First-principles data

- Ti3Mn5In in Imm2: MACE-MPA-0 (machine-learned potential) (remark: doubtful: the cell and its end members may not have kept one structure) formation energy referenced to the I4/mmm phases of Ti8In and Mn8In -124.4 meV/atom